Within DFT (r2SCAN), the bound O–vacancy pair, with the vacancy on the Ta site, in tantalum hemicarbide (Ta2C) (P-3m1) (O coordinated by 5 Ta and 1 C, host C displaced from the lattice sites) is found to have a shortest O-Ta distance of 2.11 Å, a shortest O-C distance of 2.61 Å, a distance of O from the nearest ideal C site (a vacated one) of 0.23 Å and a distance of O from the nearest vacated Ta site of 2.4 Å.